| Compound | Symmetry | System | Functional | Remark | ΔE$_{sub}$ [eV] |
|---|---|---|---|---|---|
| SiO$_2$ | C2/m | Pd$_\text{Si}$ (site 1 of 2), 1 in 12 | LDA | doubtful: it includes the strain energy of another functional's geometry | 11.82 |
| Zr2InGa2 | P4/mbm | Pb substituting for Ga, 1 in 12 | r²SCAN+SOC | doubtful: it includes the strain energy of another functional's geometry | 1.90 |
| TaCrGaC | P-3m1 | Se substituting for C (next to 6 Cr), 1 in 8 | PET-OMat-S (machine-learned potential) | - | 2.17 |
| ZnAgAuPt | P4mm | Ni$_\text{Pt}$, 1 in 8 | HSE06 | - | 0.95 |
| MoNbS$_3$Se | Cm | P$_\text{Se}$ (next to 3 Mo), 1 in 6 | HSE06+D3(BJ) | - | 1.47 |
| Ba3LaTe4 | Cmmm | K substituting for Ba (site 1 of 2), 1 in 12 | vdW-DF-cx | doubtful: it includes the strain energy of another functional's geometry | 0.66 |
| beta-CdC$_2$O$_4$ | - | Si$_\text{C}$, 1 in 8 | HSE06 | - | -1.89 |
| Mo$_2$Zn$_3$O$_9$ | P2$_1$/m | S$_\text{O}$ (site 5 of 7), 1 in 36 | PBEsol | - | 2.56 |
| In$_2$Y$_6$N | Fm-3m | Tl$_\text{In}$, 1 in 8 | vdW-DF-cx | doubtful: it includes the strain energy of another functional's geometry | 0.24 |
| A15 Ta3Au | Pm-3n | Cr substituting for Au, 1 in 8 | PBEsol | - | -0.24 |
| La2Cu2P3 | P-1 | Sb substituting for P (8-fold site), 1 in 12 | SOGGA11 | doubtful: it includes the strain energy of another functional's geometry | 0.73 |
| AlIrW$_6$ | Pm-3 | Hg$_\text{Al}$, 1 in 4 | PET-OMAD-S (machine-learned potential) | - | 2.72 |
| V$_5$S$_8$ | C2/m | Li$_\text{V}$ (site 1 of 3), 1 in 10 | optPBE-vdW | doubtful: it includes the strain energy of another functional's geometry | 0.00 |
| SrH12O6Cl2 | P321 | Br substituting for Cl, 1 in 4 | r²SCAN | - | 0.39 |
| BaAuZn2Ga | I4mm | Hf substituting for Ba, 1 in 5 | PBEsol | - | 1.56 |
| Cu2ZnSiSe4 | Pmn21 | Pb substituting for Zn, 1 in 4 | MACE-MPA-0 (machine-learned potential) | - | 0.99 |